DFT results

| formula | space group | functional | remark | result |
|---|---|---|---|---|
| Ta₂IrGa₃ | P6₃/mmc | HSE06 | doubtful: the average over energy may be far from the value at the Fermi level itself, and can even change the other way | density of states within about 0.4 eV of the Fermi level 0.401 states/eV per atom |
| WPd₃ | Pmmn | SevenNet-0 (machine-learned potential) | - | shear modulus (Hill average) 43.47 GPa; Young's modulus (Hill average) 122.0 GPa; Poisson's ratio (Hill average) 0.403; longitudinal speed of sound in a polycrystal 4.422 km/s; transverse speed of sound in a polycrystal 1.781 km/s; elastic Debye temperature 242.2 K |